Computed values

Calculations on SrMoSbO6 (space group P-31c) (at 600 K) with r2SCAN+U yield a third-order anharmonic force in classically sampled thermal configurations as a percent of the harmonic force of 21, a four-phonon share of heat-carrying phonon scattering in per cent of 9 and a tunnelling contribution as a percentage of thermal conductivity of 29. Calculations on CdSc2S4 (space group Fd-3m) (calculated at 600 K) with r²SCAN yield a third-order anharmonic force in classically sampled thermal configurations as a percent of the harmonic force of 27, a four-phonon share of heat-carrying phonon scattering in per cent of 14 and a tunnelling contribution as a percentage of thermal conductivity of 11. With r²SCAN, we obtain for Ba2Cu2AlF12 (space group P-1) (calculated at 300 K) a third-order anharmonic force in classically sampled thermal configurations as a percent of the harmonic force of 19, a four-phonon share of heat-carrying phonon scattering in per cent of 8 and a tunnelling contribution as a percentage of thermal conductivity of 20. With r2SCAN+rVV10, we obtain for ZrSeS2 (space group P21/m) (calculated at 600 K) a third-order anharmonic force in classically sampled thermal configurations as a percent of the harmonic force of 23, a four-phonon share of heat-carrying phonon scattering in per cent of 14 and a tunnelling contribution as a percentage of thermal conductivity of 3. Calculations on Mg7SiN6 (space group Ibam) (calculated at 300 K) with r²SCAN yield a third-order anharmonic force in classically sampled thermal configurations as a percent of the harmonic force of 15, a four-phonon share of heat-carrying phonon scattering in per cent of 8 and a tunnelling contribution as a percentage of thermal conductivity of 11. With r²SCAN, we obtain for CaAg2V4O12 (space group P4/nbm) (calculated at 300 K) a third-order anharmonic force in classically sampled thermal configurations as a percent of the harmonic force of 15, a four-phonon share of heat-carrying phonon scattering in per cent of 14 and a tunnelling contribution as a percentage of thermal conductivity of 30. Calculations on Ti3O (space group P-31c) (at 300 K) with r²SCAN yield a third-order anharmonic force in classically sampled thermal configurations as a percent of the harmonic force of 14 and a four-phonon share of heat-carrying phonon scattering in per cent of 2. With r²SCAN, we obtain for NiRuSe4 (space group P21/c) (calculated at 300 K) a third-order anharmonic force in classically sampled thermal configurations as a percent of the harmonic force of 13, a four-phonon share of heat-carrying phonon scattering in per cent of 7 and a tunnelling contribution as a percentage of thermal conductivity of 1.